Computed values

Compound & Symmetry & Functional & Remark & Ratio of bulk modulus to shear modulus & Longitudinal sound velocity vL [km s⁻¹] & Transverse elastic wave velocity vt [km s⁻¹] & Average sound speed v_avg [km s⁻¹] & Debye temperature [K] & Minimal lattice thermal conductivity (k_min) [W/mK] & observed \\
\hline
Mn2Co4GaGe & R-3m & r2SCAN & metallic, and in good metals electrons carry most of the heat & 1.89 & 6.26 & 3.49 & 3.88 & 513 & 1.5 & - \\
Y₈Ge₅Sb & #82 & r2SCAN & metallic, and in good metals electrons carry most of the heat & 1.68 & 4.73 & 2.72 & 3.03 & 307 & 0.66 & - \\
ordered SrGa₀.₅Al₀.₅ & #11 & r2SCAN & metallic, and in good metals electrons carry most of the heat & 1.76 & 3.95 & 2.24 & 2.49 & 233 & 0.46 & - \\
PdIn2Ga3 & P63/mmc & r2SCAN & metallic, and in good metals electrons carry most of the heat & 3.79 & 3.48 & 1.54 & 1.74 & 194 & 0.51 & - \\
Cu₄HfSc₃ & #166 & r2SCAN & metallic, and in good metals electrons carry most of the heat & 2.29 & 4.91 & 2.58 & 2.88 & 335 & 0.85 & - \\
Al₂Mn₃Si₃O₁₂ & #230 & r²SCAN+U & - & 1.88 & 8.54 & 4.76 & 5.30 & 737 & 2.2 & longitudinal speed of sound = 8.414 km/s (garnet, 298 K, Hill average from single-crystal constants, resonance), transverse speed of sound = 4.723 km/s (garnet, 298 K, Hill average from single-crystal constants, resonance), Debye temperature = 730.7 K (garnet, single crystal, 298 K, from elastic constants, resonance) \\
C6H15NO2 & P-1 & r²SCAN+rVV10 & - & 2.61 & 3.96 & 2.00 & 2.24 & 333 & 1.1 & - \\
C₃H₅AgOS₂ & #14 & r²SCAN+rVV10 & - & 2.04 & 3.02 & 1.64 & 1.83 & 240 & 0.68 & - \\
Nb₄Sr₅O₁₅ & #164 & r2SCAN & - & 2.31 & 6.19 & 3.24 & 3.63 & 455 & 1.3 & - \\
Rh4Pt & Immm & r2SCAN & metallic, and in good metals electrons carry most of the heat & 1.91 & 5.77 & 3.20 & 3.57 & 440 & 1.2 & - \\
Bi₂RhSc₆ & #189 & r2SCAN & metallic, and in good metals electrons carry most of the heat & 1.85 & 4.52 & 2.53 & 2.82 & 294 & 0.65 & - \\
Sc₃TeS & #11 & r2SCAN & metallic, and in good metals electrons carry most of the heat & 1.83 & 5.43 & 3.05 & 3.39 & 365 & 0.84 & - \\
La6As2TeS3 & C2/m & r²SCAN+rVV10 & metallic, and in good metals electrons carry most of the heat & 1.81 & 4.70 & 2.65 & 2.95 & 289 & 0.60 & - \\
La4Ni3Zn & Pmm2 & r2SCAN & metallic, and in good metals electrons carry most of the heat & 6.10 & 2.99 & 1.09 & 1.24 & 128 & 0.35 & - \\
C₄H₁₀Cl₃N₂O₂U & #2 & r²SCAN+rVV10 & - & 1.91 & 3.08 & 1.71 & 1.91 & 244 & 0.67 & - \\
YAsS & #62 & r2SCAN & - & 1.47 & 5.67 & 3.39 & 3.75 & 406 & 0.92 & - \\
Zn₃Zr₂ & #127 & r2SCAN & metallic, and in good metals electrons carry most of the heat & 2.41 & 4.99 & 2.58 & 2.89 & 330 & 0.83 & - \\
C₈H₂₀Cu₃N₂O₁₄P₄ & #2 & r²SCAN+rVV10 & - & 2.11 & 4.89 & 2.64 & 2.95 & 418 & 1.3 & - \\
In₂Ca₅N₄ & #64 & r2SCAN & metallic, and in good metals electrons carry most of the heat & 1.49 & 5.92 & 3.52 & 3.90 & 436 & 1.0 & - \\
GaNi₄Ti & #12 & r2SCAN & metallic, and in good metals electrons carry most of the heat & 2.82 & 5.85 & 2.87 & 3.22 & 423 & 1.3 & - \\
In₈PdSc₂ & #123 & r2SCAN & metallic, and in good metals electrons carry most of the heat & 2.81 & 3.73 & 1.83 & 2.06 & 218 & 0.52 & - \\
SrCaCrP₂O₈ & #2 & r²SCAN+U & - & 2.43 & 5.67 & 2.92 & 3.27 & 418 & 1.2 & - \\
AgZrMg₂ & #123 & r2SCAN & metallic, and in good metals electrons carry most of the heat & 1.96 & 4.79 & 2.64 & 2.94 & 321 & 0.75 & - \\
Fe₂MnB₄ & #71 & r2SCAN & metallic, and in good metals electrons carry most of the heat & 1.37 & 8.56 & 5.21 & 5.75 & 859 & 2.7 & - \\
Cu₂WTi₃ & #123 & r2SCAN & metallic, and in good metals electrons carry most of the heat & 2.90 & 5.08 & 2.47 & 2.77 & 335 & 0.92 & - \\
GaRu₃Ti₂ & #164 & r2SCAN & metallic, and in good metals electrons carry most of the heat & 2.25 & 6.31 & 3.33 & 3.72 & 459 & 1.2 & - \\
Ti6Ga2Al & P-62m & r2SCAN & metallic, and in good metals electrons carry most of the heat & 2.04 & 6.14 & 3.35 & 3.73 & 434 & 1.1 & - \\
InAg₃Ca₄ & #166 & r2SCAN & metallic, and in good metals electrons carry most of the heat & 1.84 & 3.80 & 2.13 & 2.37 & 239 & 0.51 & - \\
OsLa₃O₇ & #63 & r2SCAN & - & 1.93 & 5.39 & 2.98 & 3.32 & 405 & 1.1 & - \\
Cr₄SiSe₈ & #216 & r2SCAN & - & 1.87 & 4.33 & 2.42 & 2.69 & 287 & 0.66 & - \\
Cu2SnS3 & Cc & r2SCAN & - & 2.53 & 4.90 & 2.49 & 2.79 & 307 & 0.75 & Cu2SnS3 (high-temperature cubic, F-43m): longitudinal speed of sound = 4.95 km/s (polycrystal, ultrasonic); Cu2SnS3 (phase not stated): Debye temperature = 214 K \\
Y2RuGa2 & C2/m & r2SCAN & metallic, and in good metals electrons carry most of the heat & 2.94 & 4.36 & 2.11 & 2.37 & 255 & 0.63 & - \\